compound; space group; case; functional; remark; result
ScTe; P63/mmc; Sn substituting for Sc, 6.25% Sn; r2SCAN; -; electronic density of states near the Fermi level (within about 0.4 eV) 0.640 states/eV per atom
Ti2Ir3Rh3; P-6m2; -; r2SCAN; -; electronic density of states near the Fermi level (within about 0.4 eV) 0.758 states/eV per atom
RhCo8; I4/mmm; -; HISS; doubtful: the cells may be in different spin or electronic states, so their differences needn't come from the stated change; "electronic density of states near the Fermi level (within about 0.4 eV) 0.255 states/eV per atom; spin polarisation of the electronic states near the Fermi level -12.95 %; largest local magnetic moment (spin contribution) 2.125 μ_B"
PdTa; #129; Be_Pd center, 1 in every 16 substituted; r2SCAN; -; electronic density of states near the Fermi level (within about 0.4 eV) 0.594 states/eV per atom
Rh₇Ti; #225; v_Ti⁰ center, calculated in a cell of 32 atoms; HSE06; -; electronic density of states near the Fermi level (within about 0.4 eV) 0.759 states/eV per atom
Zn₂Cu₂La; #139; Zn_La⁰ center, calculated in a cell of 25 atoms; r2SCAN; -; electronic density of states near the Fermi level (within about 0.4 eV) 0.538 states/eV per atom
Sn₂Co; #140; -; HSE03; -; electronic density of states near the Fermi level (within about 0.4 eV) 0.352 states/eV per atom
Zn₂Sn₂PBi₃; #5; -; PBEsol; -; electronic density of states near the Fermi level (within about 0.4 eV) 0.119 states/eV per atom
GaAlNP; P-4m2; O substituting for N, 1 in 8; optB86b-vdW; -; electronic density of states near the Fermi level (within about 0.4 eV) 0.067 states/eV per atom
ZnAgBa₄; #123; -; r2SCAN; -; electronic density of states near the Fermi level (within about 0.4 eV) 0.988 states/eV per atom
Ir₄ScY₃; #123; v_Sc⁰ center, calculated in a cell of 32 atoms; BEEF-vdW; doubtful; electronic density of states near the Fermi level (within about 0.4 eV) 0.397 states/eV per atom
Ni5SbGe2S8; P-42m; middle pair; r2SCAN+SOC; -; electronic density of states near the Fermi level (within about 0.4 eV) 0.716 states/eV per atom
ZrHfCGe; #187; -; HSE06; -; electronic density of states near the Fermi level (within about 0.4 eV) 0.298 states/eV per atom
ordered In₀.₇₅Al₀.₂₅As₀.₂₅Sb₀.₇₅; #156; -; AM05; -; electronic density of states near the Fermi level (within about 0.4 eV) 0.064 states/eV per atom
ZnY₆Se₅; #12; -; EV93; -; electronic density of states near the Fermi level (within about 0.4 eV) 0.369 states/eV per atom
ZnCuLa₄; #123; La_Zn⁰ center, calculated in a cell of 24 atoms; r2SCAN+SOC; -; electronic density of states near the Fermi level (within about 0.4 eV) 1.270 states/eV per atom
Ga₂Pt₄Sr; #136; -; r2SCAN; -; electronic density of states near the Fermi level (within about 0.4 eV) 0.360 states/eV per atom
Ni₆Pt₃Cu₅; #8; -; PBEsol; -; "electronic density of states near the Fermi level (within about 0.4 eV) 1.186 states/eV per atom; spin polarisation of the electronic states near the Fermi level -36.30 %; largest local magnetic moment (spin contribution) 0.634 μ_B"
LaRhSi3; I4mm; neutral La vacancy, 25-atom cell; r2SCAN; -; electronic density of states near the Fermi level (within about 0.4 eV) 0.329 states/eV per atom
CrMoC; #156; Cr_Mo⁰ center, calculated in a cell of 27 atoms; r2SCAN+rVV10; -; electronic density of states near the Fermi level (within about 0.4 eV) 0.721 states/eV per atom
La₂AsSe; #15; -; r2SCAN; -; electronic density of states near the Fermi level (within about 0.4 eV) 0.417 states/eV per atom
VAl₂O₅; #63; -; PBEsol; -; "electronic density of states near the Fermi level (within about 0.4 eV) 0.343 states/eV per atom; spin polarisation of the electronic states near the Fermi level 98.59 %; largest local magnetic moment (spin contribution) 0.797 μ_B"
Al₃Ru₆NbTi₂; #12; Ti_Ru⁰ center (next to 4 Al, 1 Nb and 3 Ti), calculated in a cell of 24 atoms; MVS; -; electronic density of states near the Fermi level (within about 0.4 eV) 0.497 states/eV per atom
Pt3Ni; Pmmm; -; r2SCAN; -; "electronic density of states near the Fermi level (within about 0.4 eV) 1.176 states/eV per atom; spin polarisation of the electronic states near the Fermi level -32.57 %; largest local magnetic moment (spin contribution) 0.973 μ_B"
Sc₄Y₂As₃Te₃; #2; -; HSE06; -; "electronic density of states near the Fermi level (within about 0.4 eV) 0.359 states/eV per atom; E_mix (ref. Sc₂AsTe and Y₂AsTe, both R3̄m) 15.28 meV per atom"
Ta3Co; Pm-3n; -; PBEsol; -; electronic density of states near the Fermi level (within about 0.4 eV) 0.768 states/eV per atom
AgCo₄Hf; #216; Cu_Ag center, 1 in every 4 substituted; r2SCAN+rVV10; -; "electronic density of states near the Fermi level (within about 0.4 eV) 0.917 states/eV per atom; spin polarisation of the electronic states near the Fermi level -56.19 %; total magnetic moment per cell 23.31 μ_B; largest local magnetic moment (spin contribution) 1.755 μ_B"
Pd₂Ta; #71; Cr_Pd center, 1 in every 18 substituted; PBEsol; -; "electronic density of states near the Fermi level (within about 0.4 eV) 0.637 states/eV per atom; spin polarisation of the electronic states near the Fermi level -3.48 %; total magnetic moment per cell 3.232 μ_B; largest local magnetic moment (spin contribution) 2.804 μ_B"
Zn12In; C2/m; neutral Zn vacancy (site 3 of 3), 26-atom cell; r2SCAN; -; electronic density of states near the Fermi level (within about 0.4 eV) 0.316 states/eV per atom
Ru₆Ti₅Sb; #71; -; PBEsol; -; "electronic density of states near the Fermi level (within about 0.4 eV) 0.555 states/eV per atom; VRH shear modulus G 119.4 GPa; modulus of elasticity (Hill average) 306.1 GPa; Poisson's ratio (Hill) 0.282; isotropic aggregate VP 6.513 km/s; shear sound speed (polycrystalline) 3.588 km/s"
AlAuTa₂; #123; Ge_Al center, 1 in every 8 substituted; r2SCAN; -; electronic density of states near the Fermi level (within about 0.4 eV) 0.491 states/eV per atom
In₃RhIr₂Ti₃; #189; -; PBEsol; doubtful: the average over energy may be far from the value at the Fermi level itself, and can even change the other way; electronic density of states near the Fermi level (within about 0.4 eV) 0.649 states/eV per atom